According to PBEsol+SOC, Li4MgCdCo2N4 (Pm) (remark: not the ground state; doubtful: it includes the strain energy of another functional's geometry) has an E_mix (ref. Li2MgCoN2 and Li2CdCoN2, both R3m) of 72.75 meV/atom.